Computed values

Q: What does HISS give for the (112̄0) surface plane of HCoOCl (space group P6₃mc) (4.9 Å film)?
A: The maximum spin magnetic moment on a single atom is 2.627 Bohr magnetons.

Q: What does LDA give for Co₂ZnSi (space group Cmmm)?
A: The electronic density of states near the Fermi level (within about 0.4 eV) is 0.496 states/eV per atom.